Calculated properties

Formula, Functional, Zr-C separation at the saddle point for the dissociating bond [angstrom], "Imaginary frequency of the transition state (magnitude, rigid slab) [cm-1]", Transition-state net Bader charge of the adsorbate [e], ZPE(TS) − ZPE(reactant state) [eV]
reaction Zr(CH3O)(MeCp)2(CH2)* → Zr(CH3O)(MeCp)2* + CH2* on Si-terminated ZrSi2(021) (axes c < a < b), rev-vdW-DF2, 3.07, 50, -0.69, -0.03